Computed values

Ta4WCrZr2C8 (P-1) was studied in r2SCAN+rVV10 (remark: doubtful: it includes the strain energy of another functional's geometry), where its energy of mixing from ZrCrTa2C4 and ZrWTa2C4 in the C2/m structure equals -4.381 meV/atom.